Q: What does GGA-PBEsol give for Sc substituting for Y (next to 3 Bi, 2 Ga and 10 Y) in Y10Ga3Bi3 (space group P-62m) (1 in 20)?
A: The substitution energy is 0.27 eV.

Task: estimate the PET-OMat-S (machine-learned potential) result for palladium substituting for copper (Pd_{Cu}) in Al8Cu4Dy (space group C2/m) (1 in every 8 substituted).
Answer: substitution energy -1.47 eV

Q: What does r²SCAN give for iron substituting for manganese (Fe_{Mn}) in MnSr2S2F2 (space group P-4m2) (1 in every 4 substituted)?
A: The substitution energy is 1.40 eV.

Q: What does GGA-PBEsol give for Se substituting for O in Zr3O (space group P6322) (1 in 6)?
A: The substitution energy is 4.30 eV.

Q: What does r2SCAN+rVV10 give for chromium substituting for manganese (Cr_{Mn}) in RhMnHf2 (space group P4/mmm) (1 in every 8 substituted)?
A: The substitution energy is 0.77 eV.

Q: What does optB86b-vdW give for arsenic substituting for silicon (As_{Si}) (next to 5 Ni, 2 Pd and 2 Pt) in Ni5Pd2PtSi4 (space group Pm) (1 in every 8 substituted) (remark: doubtful: it includes the strain energy of another functional's geometry)?
A: The substitution energy is 1.09 eV.

Task: estimate the HSE result for zinc substituting for indium (Zn_{In}) in InSc3S (space group R-3m) (1 in every 7 substituted) (remark: doubtful: it includes the strain energy of another functional's geometry).
Answer: substitution energy 0.97 eV

Q: What does r2SCAN+SOC give for Al substituting for Ga in LaPdGa (space group P-6m2) (1 in 12) (remark: doubtful: it includes the strain energy of another functional's geometry)?
A: The substitution energy is 0.34 eV.